Q: What does DFT (r2SCAN) give for GaMn$_4$Ti$_5$ (No. 123)?
A: The V/N is 14.0 A^3/atom.

Q: What does DFT (r2SCAN) give for AmP7 (P21/c)?
A: The absolute value of the spin moment μ$_S$ at the Am site (SOC included) is 6.16 Bohr magnetons.

Q: What does DFT (r2SCAN) give for AlCuTi (No. 63)?
A: The resistivity–mean free path product along the worst axis is 22.7 ×10⁻¹⁶ Ω m² and the transport spin polarization is 17 %.

Task: estimate the r2SCAN+U shifted to the HSE06 gap result for FFeO$_3$Te (No. 14).
Answer: refractive index n$_b$ at 589 nm 2.02, refractive index at 589 nm nearly normal to the bc plane 2.12 and refractive index (589 nm, 4° from c) 2.19

Task: estimate the DFT (r2SCAN) result for IrNiRhZr (No. 47).
Answer: logarithmic derivative of the magnetic moment with respect to volume 7.81 and incompressibility K 224 GPa

Q: What does DFT (r2SCAN) give for YPt2O6 (P-31m)?
A: The real permittivity ε′ at 633 nm is 5.3 and the optical dielectric constant (imaginary part, 633 nm) is 0.44.

Q: What does DFT (r2SCAN) give for Ca3Ir2Si4 (C2/m)?
A: The reflectance dip wavelength is 490 nm and the reflectance at the dip is 38 %.

Task: estimate the r2SCAN+rVV10 result for As$_3$Se$_4$ (No. 12).
Answer: average Bader volume per As atom 18.8 Å^3 and average Bader volume per Se atom 26.4 Å^3

Q: What does DFT (r2SCAN) give for KF (Pm-3m)?
A: The electron effective mass for density of states calculations is 0.51 m_e, the N$_c$ at 300 K is 9e+18 per cm³, the energy offset of the second conduction band from the first is 1.33 eV, the hole effective mass is 4.1 m_e, the valence-band density-of-states effective mass is 14 m_e and the effective valence band density of states (300 K) is 1.3e+21 per cm³.

Task: estimate the r2SCAN+rVV10 result for P$_2$Se$_6$Ta (No. 146).
Answer: compression modulus 20 GPa

Task: estimate the DFT (r2SCAN) result for Mn$_4$MoTi$_5$ (No. 123).
Answer: shortest Ti–Mn bond length 2.66 Å and shortest Ti–Mo bond length 2.69 Å

Q: What does DFT (r2SCAN) give for Nb2CoPt (P4/mmm)?
A: The net magnetization is 0.00 Bohr magnetons per atom.

Q: What does hybrid DFT (HSE06) give for vanadium oxydifluoride (No. 1)?
A: The theoretical smallest direct band-gap energy E$_g$,dir is 2.99 eV.

Q: What does DFT (r2SCAN) give for Ba$_2$Sr$_5$ (No. 15)?
A: The V/N is 59.2 A^3/atom.

Q: What does DFT (r2SCAN) give for Sc4ZrIr5 (P4/mmm)?
A: The L* is 77, the colour parameter a* is 3, the yellowness (b*) is 16 and the CIELAB chroma C* is 16.

Q: What does DFT (r2SCAN) give for Y3Rh5B2 (P4/mbm)?
A: The modulus of rigidity (G) is 69.6 GPa, the elastic modulus (E) is 182 GPa, the Poisson ratio is 0.31, the mass density is 8.56 g/cc, the incompressibility K is 155 GPa and the universal anisotropy factor A$_U$ is 0.03.